Computed values

SevenNet-l3i5 (machine-learned potential) predicts that Hg2STe [Pmc2_1, orthorhombic] has a volume of 31.6 Å³ per atom.

SevenNet-l3i5 (machine-learned potential) predicts that Zr4Cr2IrRh intermetallic [P4/mmm, tetragonal] has a volume of 17.9 Å³ per atom.

MACE-MPA-0+D3(BJ) (machine-learned potential) predicts that Te2Se [P6_3mc, hexagonal] (ε_[0001] = -1.5%, uniaxial) (remark: doubtful: it relaxed to a cell whose proportions differ from the given one's by over 8%) has a volume of 28.5 Å³ per atom.

CHGNet 0.3.0 (machine-learned potential) gives strontium lanthanum tungsten oxide (Sr2LaWO6) [C2/m, monoclinic] (+0.5% (001) biaxial strain) a volume of 15.6 Å³ per atom.

optPBE-vdW gives Hg4Cu3 intermetallic [I4/mmm, tetragonal] a volume of 18.9 Å³ per atom.

hybrid DFT (HSE06) gives Mg2Pb2SSe3 [P4mm, tetragonal] (-1.5% (110) biaxial strain) a volume of 24.1 Å³ per atom.

DFT-LDA predicts that barium tin hafnium oxide (BaSnHf2O6) [Fm-3m, cubic] has a volume of 13.7 Å³ per atom.

MACE-MPA-0 (machine-learned potential) gives titanium niobium boride (Ti2Nb2B3) [R-3m, rhombohedral] a volume of 12.9 Å³ per atom.

hybrid DFT (HSE06) predicts that MnCuCoAl intermetallic [F-43m, cubic] has a volume of 13.3 Å³ per atom.

DFT-LDA gives HgPb2SeTe2 [I4/mmm, tetragonal] a volume of 29.1 Å³ per atom.

HSE12s gives ZrNb2N [P4/nmm] a volume of 15.2 Å³ per atom.

DFT (PBEsol) predicts that CuAg2AsTe4 [I-4, tetragonal] has a volume of 28.8 Å³ per atom.